Computed values

DFT-r2SCAN predicts that a (010)-oriented ordered Mn$_{2}$Ga$_{0.5}$Al$_{0.5}$ surface (space group P$\bar{1}$, No. 2) (Mn termination above Mn and Al) has a work function of 3.7 eV.
DFT-r2SCAN gives a (011)-oriented HfFe$_{6}$Ga$_{6}$ surface (space group Immm, No. 71) (half a layer of Fe termination above 2 Ga) a work function of 4.2 eV.
DFT-r2SCAN gives a (111)-oriented Y$_{6}$In$_{2}$O surface (space group Fm$\bar{3}$m, No. 225) (half a layer of O termination above Y$_{3}$In) a work function of 3.4 eV.
DFT-r2SCAN gives a (001)-oriented Sc$_{2}$Fe surface (space group I4/mmm, No. 139) (Sc termination above Fe) a work function of 3.3 eV.
DFT-r2SCAN gives a (10$\bar{1}$0)-oriented Zr$_{5}$Ge$_{3}$N surface (space group P6$_{3}$/mcm, No. 193) (Ge termination above Zr) a work function of 4.3 eV.
DFT-r2SCAN predicts that a (010)-oriented Zr$_{4}$AlC$_{2}$ surface (space group Cmcm, No. 63) (2 Zr termination above Zr) has a work function of 3.5 eV.
DFT-r2SCAN predicts that the (001) surface of La11V4O26 (space group P-1) (ending in O over La and O) has a work function of 2.8 eV.
DFT-r2SCAN gives a (0001)-oriented Hf$_{3}$NbAl$_{8}$ surface (space group R3m, No. 160) (3 Al termination above Hf, Al and Nb) a work function of 4.0 eV.
DFT-r2SCAN predicts that a (010)-oriented ScFe$_{4}$Si$_{2}$ surface (space group Pnnm, No. 58) (Sc termination above Fe) has a work function of 3.3 eV.
DFT-r2SCAN predicts that a (001)-oriented MgZrNi$_{2}$Bi$_{2}$ surface (space group I$\bar{4}$2d, No. 122) (2 Ni termination above MgZrBi$_{2}$) has a work function of 3.6 eV.
DFT-r2SCAN gives a (10$\bar{1}$1)-oriented PuPt$_{5}$ surface (space group P6/mmm, No. 191) (Pt termination above Pt and Pt) a work function of 5.1 eV.
DFT-r2SCAN gives the (100) surface of C15 YFe2 (space group Fd-3m) (ending in 2 Fe over Y) a work function of 3.6 eV.
DFT-r2SCAN predicts that a (210)-oriented NbPtSi surface (space group Pnma, No. 62) (Si termination above Nb) has a work function of 4.7 eV.
DFT-r2SCAN predicts that the (10-12) surface of V5P3 (space group P63/mcm) (ending in P over V) has a work function of 4.4 eV.
DFT-r2SCAN gives the (111) surface of GdRh2 (space group Fd-3m) (ending in Rh over Gd) a work function of 3.2 eV.
DFT-r2SCAN predicts that a (101)-oriented Zr$_{2}$Te surface (space group Pnma, No. 62) (Zr termination above Zr and 2 Te) has a work function of 3.3 eV.
DFT-r2SCAN predicts that a LaTiNbIr2(101) slab (space group No. 119) (La termination above Nb) has a work function of 2.8 eV.
DFT-r2SCAN predicts that a (110)-oriented Ni$_{7}$Pt surface (space group Fm$\bar{3}$m, No. 225) (4 Ni termination above Ni$_{3}$Pt) has a work function of 4.4 eV.
DFT-r2SCAN predicts that a (001)-oriented GdAu$_{2}$Si$_{2}$ surface (space group I4/mmm, No. 139) (half a layer of Gd termination above Si) has a work function of 3.2 eV.
DFT-r2SCAN predicts that a (010)-oriented Sc$_{4}$P$_{3}$S surface (space group Cmmm, No. 65) (Sc$_{2}$P$_{2}$ termination above Sc$_{2}$PS) has a work function of 3.8 eV.
DFT-r2SCAN predicts that a (100)-oriented Pt$_{2}$CuIn surface (space group P4/mmm, No. 123) (PtCu termination above PtIn) has a work function of 4.9 eV.
DFT-r2SCAN gives a (10$\bar{1}$1)-oriented Zr$_{6}$CO surface (space group R32, No. 155) (half a layer of Zr termination above C, Zr, Zr and Zr) a work function of 3.2 eV.
In experiments on EuS (cubic, Fm-3m), the work function is 3.3 eV. r2SCAN+rVV10 gives a (111)-oriented rocksalt EuS surface (space group Fm$\bar{3}$m, No. 225) (half a layer of Eu termination above S) a work function of 2.7 eV.
DFT-r2SCAN predicts that a (10$\bar{1}$1)-oriented LaPt$_{5}$ surface (space group P6/mmm, No. 191) (Pt termination above LaPt$_{2}$) has a work function of 4.4 eV.